Computed values

compound, space group, system, method, surface energy γ [J/m²]
ordered Ga0.4Al0.6As(11-20), Cm, 8.0 Å slab, PET-OMat-S (machine-learned potential), 0.64